Sn2GeSi in I-42d by DFT (r2SCAN) -> ΔEf 0.09 eV/atom
Na2Ta4O11 in R-3c by DFT (r2SCAN) -> ΔEf -2.99 eV/atom
La8Ru3Ir2 in C2/m by DFT (r2SCAN) -> ΔEf -0.44 eV/atom
Zr3TlO in Pm-3m by DFT (r2SCAN) -> ΔEf -1.13 eV/atom
AgCd2AlS4 in I-42m by DFT (r2SCAN) -> ΔEf -0.87 eV/atom
Ca3Al4Si6 in P-3m1 by DFT (r2SCAN) -> ΔEf -0.36 eV/atom
CdZnGe2P4 in I-4 by hybrid DFT (HSE06) -> ΔEf -0.21 eV/atom
Ir3Si in I4/mcm by DFT (r2SCAN) -> ΔEf -0.40 eV/atom; vs experimental value: formation enthalpy -36.7 kcal/mol (298 K)
YCu2Si2 in I4/mmm by DFT-PBEsol -> ΔEf -0.67 eV/atom
Ti3GeO8 in Amm2 by DFT (r2SCAN) -> ΔEf -2.92 eV/atom
cubic KAlO2 by DFT (r2SCAN) -> ΔEf -2.72 eV/atom; vs experimental value: KAlO2 (Pbca): formation enthalpy -1141 kJ/mol (298 K)
NdNiRuGe2 in P4/nmm by DFT (r2SCAN) -> ΔEf -0.70 eV/atom